Relaxed structures from a DFT study of Ga on Al's site near the interface of amorphous Al2O3 on amorphous In3GaZn2O8

They can include metastable forms and reference structures, such as a clean host or a free molecule. Learned potentials proposed many of the starting structures, and made any amorphous part.

A periodic cell (Al51Ga11In30O158Zn20), relaxed in HSE06:
270
Lattice="11 0 0 0 11 0 0 0 26.1985" pbc="T T T"
O 7.536 9.47 0.252
O 0.276 10.097 0.262
In 8.255 3.514 0.395
O 5.554 7.169 0.601
In 2.584 3.761 0.662
Zn 6.911 0.223 0.8
Zn 3.592 0.34 0.771
O 9.239 5.161 1.038
Ga 5.754 5.289 1.049
O 5.996 3.195 1.14
In 3.495 7.457 1.116
In 9.375 9.1 1.101
O 1.341 7.689 1.198
O 3.883 5.219 1.423
In 0.097 6.001 1.431
Zn 0.067 2.409 1.621
O 9.194 2.252 1.711
O 3.272 9.672 1.753
O 3.3 2.034 1.917
Zn 1.336 9.714 1.968
O 1.053 3.977 2.276
O 5.856 0.127 2.433
O 9.469 7.485 2.415
O 0.872 0.797 2.59
O 8.856 10.498 2.606
Zn 8.47 5.723 2.739
In 5.364 2.125 2.775
O 6.531 5.665 2.76
O 3.939 7.261 3.167
Zn 4.146 5.168 3.431
Ga 10.334 0.085 3.516
Ga 2.358 1.54 3.486
Zn 8.882 2.703 3.544
O 0.576 6.493 3.627
O 0.254 9.438 3.648
In 4.265 9.445 3.59
O 7.167 1.957 3.954
O 9.448 4.487 4.032
Ga 10.209 7.727 4.124
O 4.742 3.496 4.181
O 6.141 8.934 4.203
In 7.264 10.7 4.167
O 3.531 0.345 4.297
In 0.657 4.429 4.321
Zn 2.327 7.093 4.299
O 10.04 1.475 4.627
In 6.433 6.906 4.591
O 2.681 5.26 4.839
O 1.777 2.578 4.895
O 8.543 7.136 5.006
O 2.943 8.694 5.234
Zn 1.186 9.481 5.4
In 6.314 2.882 5.621
O 8.819 10.169 5.612
O 6.86 4.995 5.685
O 10.837 8.095 5.903
O 6.351 0.496 6.002
Zn 4.331 0.51 6.054
In 8.965 4.974 6.064
In 3.114 3.885 6.238
O 0.116 4.854 6.295
O 5.172 6.94 6.274
In 9.155 1.044 6.497
Zn 1.164 1.589 6.534
O 4.519 2.396 6.616
O 8.114 2.945 6.758
In 8.881 8.402 6.843
O 1.165 10.655 6.882
Zn 0.374 6.572 7.073
In 3.891 8.251 7.126
Zn 5.86 5.468 7.316
O 10.599 2.035 7.501
O 9.346 6.409 7.646
O 4.322 10.281 7.604
O 2.126 2.819 7.764
O 1.786 7.758 7.87
O 7.179 8.737 7.979
In 6.446 10.752 8.007
O 4.167 4.71 8.083
Ga 0.932 9.464 8.232
O 8.364 0.553 8.411
In 4.007 2.525 8.706
O 10.183 9.135 8.797
O 5.957 1.708 8.934
In 7.778 2.77 8.857
O 6.819 4.814 8.924
In 0.364 2.999 9.118
O 4.376 8.017 9.222
Zn 8.631 5.587 9.255
O 9.432 3.833 9.722
Zn 2.257 7.507 9.822
O 1.831 9.635 9.842
In 6.552 8.138 9.873
In 3.966 10.085 9.855
O 3.289 1.041 9.975
In 4.799 5.211 10.046
In 9.267 0.089 10.201
O 6.076 10.165 10.181
O 10.887 1.297 10.344
Ga 10.134 8.056 10.347
O 1.787 3.771 10.401
O 8.489 7.192 10.413
O 0.507 6.915 10.642
Zn 1.542 0.436 10.665
O 4.592 3.261 10.714
Zn 5.947 1.646 10.932
O 7.965 1.679 10.897
O 3.188 6.317 11.053
O 5.988 6.507 11.137
O 9.824 9.514 11.527
Ga 2.962 2.823 11.574
In 9.205 2.974 11.888
In 1.391 5.336 11.857
O 3.716 9.529 12.016
Zn 7.841 6.412 12.16
O 2.101 1.351 12.307
In 4.465 7.478 12.291
O 10.829 4 12.447
O 7.947 4.551 12.634
O 5.346 1.218 12.696
O 6.209 8.54 12.728
Zn 5.509 10.329 12.797
O 2.887 4.145 12.85
O 10.025 1.415 13.313
Ga 9.906 8.971 13.31
O 8.678 7.589 13.515
Ga 0.845 1.455 13.604
O 0.609 8.393 13.75
In 2.454 9.443 13.658
O 0.863 5.684 14.01
O 3.396 7.523 14.009
Ga 5.902 2.031 14.216
Al 10.95 4.223 14.173
O 5.672 3.875 14.26
Al 7.508 4.208 14.304
Zn 3.842 4.469 14.387
O 7.707 2.412 14.468
In 7.111 8.515 14.601
O 1.355 10.964 14.561
O 0.941 2.891 14.747
O 6.35 10.463 14.685
O 9.414 9.941 14.829
Al 0.733 7.096 14.958
O 9.447 4.482 15.076
In 9.148 1.085 15.216
O 7.274 5.689 15.376
O 3.055 9.378 15.725
O 5.25 1.572 15.94
O 4.042 5.77 15.914
O 10.192 7.26 15.87
Al 3.628 7.63 15.854
Al 8.962 5.971 15.968
O 5.613 7.678 15.951
O 1.911 6.878 16.218
Al 6.15 0.066 16.303
O 3.011 3.53 16.289
Al 9.755 8.969 16.308
Al 1.821 10.531 16.263
Al 5.758 5.856 16.405
Al 1.224 2.648 16.51
O 8.067 8.478 16.623
O 10.386 2.071 16.689
Al 2.373 5.195 16.703
O 7.83 0.411 16.793
O 2.052 1.147 16.881
O 0.282 9.729 16.929
Al 4.54 2.872 16.961
O 0.647 4.325 17.037
O 5.728 4.187 17.235
Al 9.774 3.597 17.377
O 5.492 9.85 17.398
Al 6.527 8.278 17.493
O 8.887 5.179 17.553
O 8.038 2.904 17.821
O 3.84 7.758 17.865
O 6.611 6.417 17.968
Al 7.26 4.471 18.116
O 2.583 10.27 18.215
Al 7.909 1.25 18.341
Al 4.075 9.412 18.337
O 4.197 2.043 18.457
O 2.535 5.316 18.455
Al 2.535 1.146 18.71
Al 0.825 9.639 18.665
O 1.423 2.591 18.799
Al 2.688 6.977 18.947
Al 1.086 4.388 19.076
O 6.46 0.634 19.161
O 10.196 3.514 19.174
O 1.311 8.02 19.155
O 6.799 8.559 19.247
O 10.139 9.117 19.262
O 9.32 0.909 19.357
O 0.024 5.777 19.436
O 0.776 0.228 19.549
Al 10.879 1.874 19.527
Al 7.193 6.829 19.693
O 7.48 4.771 19.87
Al 9.419 5.065 19.938
Al 10.645 7.461 19.895
Al 5.063 1.575 19.967
O 8.906 6.834 20.024
O 4.51 9.395 20.13
Al 9.461 10.38 20.248
Al 6.356 10.024 20.279
O 3.334 0.914 20.401
O 3.406 6.81 20.549
O 1.812 4.338 20.902
O 5.908 6.421 20.871
O 5.895 2.868 20.966
O 7.951 10.242 21.053
O 0.43 1.924 21.266
Al 6.116 4.668 21.322
Al 4.805 7.802 21.283
Al 0.937 0.211 21.448
O 5.549 0.403 21.38
O 2.062 9.848 21.535
Al 3.776 10.516 21.473
O 9.819 4.658 21.619
Al 2.921 5.52 21.641
O 0.136 7.447 21.602
O 10.39 10.434 21.72
O 6.141 8.829 21.95
Al 1.347 3.12 22.088
O 4.331 4.588 22.209
Al 6.487 1.715 22.298
Al 1.683 8.17 22.358
Al 0.086 5.78 22.507
O 3.602 8.293 22.574
Al 7.526 9.609 22.64
O 8.146 2.317 22.69
O 7.163 4.869 22.826
O 1.861 6.326 22.796
O 2.725 2.428 23.021
Al 8.807 4.122 22.973
O 0.609 4.068 23.331
O 3.953 10.937 23.286
O 0.98 0.426 23.424
Al 10.418 10.028 23.412
Al 4.113 3.409 23.516
O 8.943 8.928 23.456
O 7.005 0.112 23.552
O 5.558 2.398 23.685
O 9.783 5.917 23.741
O 0.703 8.82 23.807
Al 2.61 0.86 23.878
O 4.987 6.441 24.055
Al 6.526 5.766 24.232
Al 4.139 7.911 24.19
Al 8.512 1.516 24.251
Al 5.386 10.821 24.331
Al 9.204 7.403 24.397
O 9.801 0.334 24.555
O 9.326 3.376 24.6
O 7.515 7.129 24.822
O 5.372 9.113 24.789
Al 0.062 3.833 24.966
O 3.987 3.39 25.302
Al 0.491 0.596 25.369
O 2.855 8.02 25.364
O 2.31 0.573 25.549
O 7.438 1.795 25.644
Al 5.668 2.59 25.589
O 6.578 4.623 25.582
Ga 1.001 8.388 25.616
O 5.163 0.764 25.822
O 10.172 7.767 25.814
Al 6.517 8.219 25.81
O 0.435 2.315 25.854
O 1.005 4.926 25.981

A periodic cell (Al51Ga11In30O158Zn20), relaxed in HSE06:
270
Lattice="11 0 0 0 11 0 0 0 26.1985" pbc="T T T"
O 7.552 9.471 0.223
In 8.287 3.531 0.286
O 5.622 7.118 0.533
In 2.517 3.853 0.553
O 10.95 10.538 0.707
Zn 3.497 0.427 0.776
Zn 7.06 0.193 1.025
O 9.33 5.148 1.026
Ga 5.765 5.248 1.026
O 5.99 3.186 1.104
In 3.583 7.476 1.118
O 1.419 7.712 1.134
In 9.388 9.172 1.113
O 3.889 5.227 1.392
In 0.079 6.151 1.577
O 9.165 2.316 1.702
Zn 10.989 2.775 1.709
O 3.242 9.714 1.706
Zn 1.289 9.604 1.797
O 3.272 2.136 1.887
O 1.096 4.271 2.235
O 9.448 7.54 2.43
O 5.772 0.156 2.474
O 0.812 1.156 2.589
O 8.688 10.609 2.576
O 6.539 5.673 2.733
Zn 8.458 5.737 2.686
In 5.312 2.178 2.764
O 3.972 7.304 3.167
Ga 10.305 0.256 3.263
Zn 4.085 5.202 3.4
Ga 2.334 1.68 3.481
In 4.254 9.571 3.546
Zn 8.815 2.77 3.554
O 0.188 9.586 3.56
O 0.564 6.651 3.699
O 7.103 2.023 3.935
O 9.463 4.546 4.009
O 4.688 3.552 4.174
Ga 10.15 7.856 4.156
O 6.102 8.986 4.198
In 7.233 10.751 4.228
O 3.473 0.452 4.284
Zn 2.355 7.2 4.314
In 0.66 4.56 4.351
O 9.926 1.472 4.57
In 6.39 6.955 4.556
O 1.747 2.716 4.9
O 2.668 5.363 4.858
O 8.508 7.2 5.013
O 2.923 8.823 5.203
Zn 1.14 9.62 5.308
In 6.278 2.938 5.617
O 6.831 5.054 5.665
O 8.713 10.195 5.691
O 10.804 8.232 5.91
Zn 4.273 0.576 6.05
O 6.284 0.564 5.999
In 8.933 5.043 6.049
In 3.104 3.974 6.251
O 0.079 4.947 6.307
O 5.144 7.005 6.265
In 9.159 1.082 6.476
Zn 1.157 1.666 6.517
O 4.486 2.461 6.612
O 8.095 2.995 6.73
In 8.829 8.452 6.877
O 1.148 10.73 6.851
Zn 0.342 6.676 7.049
In 3.873 8.332 7.108
Zn 5.844 5.539 7.308
O 10.583 2.106 7.471
O 9.314 6.477 7.641
O 4.29 10.354 7.608
O 2.11 2.881 7.759
O 1.776 7.825 7.843
O 7.135 8.791 8.028
In 6.423 10.807 7.997
O 4.156 4.767 8.079
Ga 0.917 9.524 8.192
O 8.35 0.604 8.392
In 3.991 2.569 8.702
In 7.773 2.805 8.833
O 10.171 9.194 8.802
O 5.945 1.753 8.918
O 6.809 4.852 8.899
In 0.352 3.048 9.105
Zn 8.612 5.63 9.246
O 4.342 8.086 9.225
O 9.42 3.875 9.701
Zn 2.27 7.547 9.797
O 1.804 9.695 9.815
In 6.533 8.204 9.927
In 3.936 10.14 9.861
O 3.259 1.103 9.989
In 4.809 5.225 10.042
In 9.262 0.1 10.169
O 6.042 10.238 10.208
O 10.852 1.35 10.334
Ga 10.144 8.087 10.341
O 1.799 3.784 10.385
O 8.492 7.231 10.413
O 0.521 6.944 10.618
Zn 1.499 0.471 10.662
O 4.602 3.281 10.709
Zn 5.955 1.656 10.924
O 7.964 1.689 10.88
O 3.191 6.335 11.034
O 5.993 6.525 11.126
O 9.838 9.541 11.527
Ga 2.964 2.811 11.555
In 1.407 5.345 11.834
In 9.227 2.966 11.859
O 3.702 9.533 12.015
Zn 7.861 6.4 12.141
O 2.085 1.352 12.306
In 4.463 7.487 12.279
O 10.854 3.987 12.413
O 7.945 4.536 12.598
O 5.34 1.23 12.695
O 6.215 8.556 12.692
O 2.892 4.136 12.838
Zn 5.512 10.344 12.777
O 10.031 1.422 13.327
Ga 9.913 8.973 13.303
O 8.68 7.591 13.497
Ga 0.851 1.445 13.62
In 2.457 9.426 13.661
O 0.612 8.38 13.753
O 0.871 5.674 13.984
O 3.413 7.497 14.006
Al 10.966 4.206 14.138
Ga 5.897 2.033 14.221
O 5.684 3.876 14.252
Al 7.532 4.196 14.279
Zn 3.861 4.485 14.356
O 7.703 2.399 14.477
In 7.107 8.495 14.582
O 1.367 10.952 14.569
O 6.347 10.439 14.675
O 0.949 2.886 14.759
O 9.43 9.934 14.829
O 9.447 4.479 14.996
Al 0.743 7.072 14.951
In 9.143 1.075 15.222
O 7.285 5.668 15.363
O 3.058 9.342 15.722
O 5.249 1.548 15.943
O 4.056 5.733 15.918
Al 8.979 5.926 15.944
O 10.2 7.227 15.861
Al 3.641 7.597 15.852
O 5.627 7.645 15.945
O 1.924 6.834 16.21
Al 6.15 0.036 16.293
O 3.011 3.493 16.321
Al 9.767 8.94 16.294
Al 1.829 10.498 16.266
Al 5.777 5.817 16.399
Al 1.234 2.619 16.521
O 8.078 8.462 16.606
O 10.393 2.044 16.701
Al 2.388 5.16 16.716
O 7.824 0.384 16.799
O 2.051 1.108 16.9
O 0.296 9.686 16.928
Al 4.539 2.831 16.984
O 0.65 4.286 17.082
O 5.738 4.146 17.244
Al 9.786 3.544 17.435
O 5.509 9.817 17.396
O 8.894 5.116 17.517
Al 6.55 8.25 17.483
O 8.047 2.843 17.857
O 3.869 7.721 17.867
O 6.64 6.378 17.961
Al 7.28 4.419 18.111
O 2.608 10.214 18.22
Al 7.914 1.186 18.365
Al 4.109 9.372 18.357
O 4.205 1.978 18.478
O 2.554 5.278 18.471
Al 2.532 1.085 18.727
Al 0.849 9.578 18.661
O 1.434 2.551 18.821
Al 2.727 6.939 18.953
Al 1.106 4.343 19.086
O 1.318 7.941 19.113
O 6.474 0.561 19.209
O 10.184 3.462 19.23
O 6.851 8.521 19.239
O 10.165 9.064 19.272
O 9.336 0.846 19.369
O 0.804 0.192 19.518
Al 10.888 1.825 19.538
O 0.022 5.703 19.479
Al 7.223 6.79 19.674
O 7.513 4.703 19.871
Al 10.67 7.405 19.886
Al 5.058 1.478 19.983
Al 9.425 5.012 20.012
O 8.925 6.784 20.051
O 4.572 9.331 20.144
Al 6.396 9.955 20.314
Al 9.494 10.321 20.274
O 3.35 0.816 20.431
O 3.448 6.772 20.557
O 5.938 6.348 20.835
O 1.812 4.3 20.919
O 5.925 2.788 20.955
O 7.986 10.216 21.09
O 0.435 1.878 21.263
Al 6.128 4.604 21.295
Al 4.875 7.732 21.297
Al 0.987 0.138 21.396
O 5.56 0.317 21.447
O 2.07 9.713 21.413
Al 3.772 10.385 21.53
Al 2.972 5.453 21.617
O 0.201 7.367 21.579
O 9.774 4.654 21.736
O 10.441 10.342 21.721
O 6.247 8.727 21.948
Al 1.358 3.06 22.11
O 4.358 4.486 22.166
Al 6.452 1.66 22.284
Al 1.742 8.124 22.319
Al 0.194 5.743 22.479
O 3.688 8.348 22.549
Al 7.626 9.504 22.656
O 8.15 2.106 22.755
O 7.194 4.731 22.787
O 1.983 6.314 22.788
Al 8.738 3.825 22.907
O 2.725 2.364 23.044
O 1.069 0.276 23.23
O 0.694 4.092 23.323
O 3.914 10.891 23.358
Al 4.122 3.336 23.5
O 9.086 8.969 23.51
Al 10.664 10.046 23.462
O 5.574 2.326 23.694
O 7.038 10.949 23.655
O 5.162 6.431 23.801
Al 2.533 0.805 23.923
O 0.842 8.673 23.857
O 10.268 6.073 23.968
Al 4.237 7.814 24.127
Al 6.646 5.72 24.174
Al 8.351 1.126 24.268
Al 9.347 7.465 24.447
Al 5.353 10.75 24.389
O 9.934 0.406 24.597
O 9.305 3.657 24.58
O 7.635 7.106 24.756
O 5.378 9.04 24.806
Al 10.951 4.347 24.891
O 3.994 3.404 25.276
O 2.987 7.643 25.307
Ga 1.121 7.496 25.38
O 2.099 0.661 25.597
Al 5.642 2.511 25.607
O 6.619 4.636 25.565
O 7.45 1.715 25.669
O 5.08 0.749 25.824
Al 0.324 0.87 25.768
Al 6.595 8.18 25.773
O 0.478 2.73 25.934
O 1.048 5.426 25.866
O 10.247 7.845 25.894

A periodic cell (Al51Ga11In30O158Zn20, charge -1, net moment 1 μB), relaxed in HSE06:
270
Lattice="11 0 0 0 11 0 0 0 26.1985" pbc="T T T"
O 7.541 9.478 0.232
O 0.278 10.101 0.245
In 8.235 3.528 0.404
O 5.544 7.179 0.578
In 2.585 3.763 0.657
Zn 6.931 0.235 0.796
Zn 3.596 0.344 0.768
O 9.239 5.172 1.018
Ga 5.749 5.301 1.036
O 5.997 3.194 1.121
In 3.486 7.465 1.11
In 9.376 9.099 1.095
O 1.331 7.694 1.183
O 3.88 5.226 1.409
In 0.102 5.994 1.436
Zn 0.06 2.411 1.619
O 9.186 2.26 1.703
O 3.268 9.674 1.741
O 3.292 2.038 1.905
Zn 1.331 9.719 1.966
O 1.047 3.983 2.262
O 5.857 0.137 2.408
O 9.469 7.488 2.406
O 0.866 0.799 2.581
O 8.854 10.507 2.587
O 6.533 5.667 2.736
Zn 8.471 5.729 2.73
In 5.363 2.129 2.766
O 3.925 7.263 3.159
Zn 4.145 5.176 3.427
Ga 10.326 0.084 3.517
Ga 2.354 1.541 3.482
Zn 8.877 2.704 3.545
O 0.572 6.493 3.62
O 0.249 9.438 3.644
In 4.253 9.441 3.592
O 7.162 1.957 3.951
O 9.444 4.491 4.02
Ga 10.206 7.727 4.122
O 4.741 3.501 4.165
O 6.14 8.932 4.175
In 7.254 10.702 4.161
O 3.53 0.347 4.287
In 0.652 4.427 4.319
Zn 2.321 7.094 4.309
O 10.038 1.48 4.623
In 6.431 6.907 4.589
O 2.674 5.258 4.829
O 1.771 2.578 4.891
O 8.543 7.136 5
O 2.938 8.695 5.238
Zn 1.179 9.483 5.404
In 6.303 2.885 5.619
O 8.818 10.169 5.6
O 6.851 4.997 5.679
O 10.837 8.093 5.903
O 6.34 0.492 6
Zn 4.321 0.508 6.055
In 8.957 4.974 6.061
In 3.101 3.9 6.249
O 0.109 4.852 6.294
O 5.172 6.952 6.278
In 9.143 1.045 6.493
Zn 1.161 1.587 6.534
O 4.503 2.397 6.609
O 8.108 2.949 6.756
In 8.873 8.404 6.842
O 1.164 10.652 6.89
Zn 0.365 6.57 7.082
In 3.881 8.251 7.141
Zn 5.858 5.477 7.318
O 10.594 2.018 7.507
O 9.339 6.413 7.647
O 4.311 10.289 7.621
O 2.114 2.824 7.77
O 1.775 7.754 7.889
O 7.177 8.751 7.992
In 6.436 10.758 8.015
O 4.162 4.71 8.083
Ga 0.922 9.461 8.242
O 8.353 0.568 8.416
In 4.001 2.524 8.702
O 10.174 9.14 8.819
O 5.947 1.707 8.939
In 7.775 2.774 8.858
O 6.815 4.815 8.928
In 0.351 3.001 9.116
O 4.368 8.017 9.243
Zn 8.624 5.594 9.257
O 9.429 3.841 9.743
Zn 2.253 7.5 9.839
In 6.546 8.136 9.883
O 1.817 9.643 9.856
In 3.949 10.097 9.861
O 3.259 1.063 9.995
In 4.798 5.215 10.045
In 9.245 0.079 10.211
O 6.059 10.166 10.225
O 10.85 1.319 10.38
O 1.758 3.759 10.423
O 8.491 7.185 10.437
Ga 10.135 8.053 10.366
Zn 1.503 0.435 10.672
O 4.588 3.264 10.718
O 0.51 6.915 10.681
Zn 5.946 1.679 10.94
O 7.955 1.692 10.918
O 3.184 6.303 11.07
O 5.993 6.492 11.165
Ga 2.953 2.793 11.56
O 9.835 9.508 11.556
In 9.227 2.972 11.891
In 1.386 5.32 11.881
O 3.713 9.512 12.018
Zn 7.84 6.404 12.179
O 2.09 1.327 12.319
In 4.466 7.466 12.298
O 10.807 4.025 12.521
O 5.333 1.202 12.694
O 7.973 4.55 12.703
O 6.213 8.533 12.747
Zn 5.531 10.319 12.719
O 2.87 4.107 12.853
O 10.031 1.422 13.347
Ga 9.916 8.948 13.327
Ga 0.854 1.442 13.626
O 8.682 7.57 13.55
In 2.459 9.433 13.659
O 0.615 8.373 13.781
O 3.397 7.517 14.018
O 0.902 5.659 14.078
Ga 5.9 1.955 14.236
Al 10.981 4.204 14.247
O 5.627 3.812 14.268
Al 7.409 4.168 14.311
Zn 3.803 4.416 14.402
O 7.695 2.399 14.508
In 7.125 8.55 14.604
O 1.352 10.941 14.571
O 6.367 10.501 14.685
O 0.974 2.862 14.784
O 9.413 9.927 14.842
Al 0.747 7.087 14.994
In 9.166 1.082 15.238
O 9.552 4.42 15.292
O 7.289 5.621 15.41
O 3.079 9.376 15.731
O 4.048 5.761 15.907
O 10.202 7.249 15.9
Al 3.641 7.625 15.852
O 5.632 7.663 15.942
O 5.257 1.554 15.974
Al 8.964 5.969 16.018
Al 6.17 0.059 16.322
O 3.031 3.524 16.3
O 1.93 6.892 16.254
Al 9.763 8.961 16.32
Al 1.837 10.518 16.263
Al 5.755 5.846 16.416
Al 1.252 2.632 16.554
O 8.075 8.458 16.631
O 10.417 2.048 16.724
Al 2.391 5.195 16.706
O 7.853 0.395 16.807
O 2.091 1.128 16.881
O 0.295 9.721 16.929
Al 4.549 2.862 16.977
O 0.687 4.334 17.039
Al 9.786 3.637 17.274
O 5.722 4.184 17.254
O 5.506 9.835 17.397
Al 6.53 8.264 17.494
O 8.89 5.216 17.628
O 8.046 2.914 17.776
O 3.863 7.748 17.867
O 6.602 6.415 17.973
Al 7.262 4.466 18.121
O 2.594 10.256 18.225
Al 7.918 1.27 18.334
Al 4.086 9.403 18.333
O 4.199 2.04 18.472
O 2.556 5.312 18.459
Al 2.542 1.133 18.714
Al 0.834 9.639 18.664
O 1.439 2.591 18.761
Al 2.693 6.977 18.939
Al 1.085 4.392 19.049
O 6.466 0.645 19.149
O 10.211 3.527 19.121
O 1.317 8.022 19.153
O 6.805 8.556 19.246
O 10.143 9.125 19.255
O 9.319 0.922 19.355
O 0.039 5.791 19.421
O 0.782 0.239 19.523
Al 10.877 1.887 19.48
Al 7.195 6.826 19.695
O 7.472 4.763 19.873
Al 9.426 5.067 19.881
Al 10.644 7.466 19.886
Al 5.066 1.572 19.974
O 8.908 6.837 20.013
O 4.515 9.393 20.124
Al 9.461 10.39 20.238
Al 6.358 10.024 20.27
O 3.326 0.911 20.41
O 3.409 6.816 20.544
O 1.81 4.34 20.887
O 5.908 6.419 20.868
O 5.899 2.86 20.97
O 7.952 10.247 21.043
O 0.432 1.936 21.229
Al 6.119 4.662 21.314
Al 4.809 7.799 21.282
Al 0.942 0.226 21.426
O 5.549 0.396 21.367
O 2.052 9.847 21.512
Al 3.771 10.504 21.47
O 9.82 4.666 21.579
Al 2.919 5.519 21.625
O 0.129 7.458 21.593
O 10.395 10.448 21.703
O 6.147 8.825 21.941
Al 1.338 3.126 22.071
O 4.33 4.588 22.192
Al 6.498 1.702 22.303
Al 1.678 8.178 22.345
Al 0.079 5.785 22.477
O 3.6 8.313 22.563
Al 7.524 9.619 22.632
O 8.155 2.327 22.679
O 7.163 4.875 22.816
O 1.856 6.33 22.775
O 2.72 2.442 23.009
Al 8.816 4.148 22.95
O 0.592 4.072 23.314
O 3.947 10.944 23.274
O 0.985 0.441 23.399
O 8.946 8.943 23.44
Al 10.421 10.044 23.396
O 6.985 0.115 23.527
Al 4.114 3.414 23.504
O 5.557 2.402 23.674
O 9.765 5.923 23.705
O 0.705 8.834 23.792
Al 2.609 0.875 23.865
O 4.984 6.451 24.017
Al 6.522 5.776 24.218
Al 4.135 7.918 24.18
Al 8.556 1.578 24.253
Al 5.381 10.826 24.321
Al 9.198 7.413 24.375
O 9.81 0.353 24.539
O 9.327 3.388 24.585
O 7.508 7.143 24.799
O 5.365 9.119 24.777
Al 0.065 3.838 24.958
O 3.986 3.395 25.287
O 2.848 8.017 25.349
Al 0.495 0.6 25.364
O 2.312 0.583 25.535
O 7.444 1.806 25.625
Al 5.665 2.588 25.576
O 6.572 4.639 25.569
Ga 0.995 8.393 25.604
O 5.162 0.771 25.808
O 0.428 2.318 25.844
O 10.166 7.775 25.79
Al 6.516 8.231 25.798
O 1.008 4.932 25.965
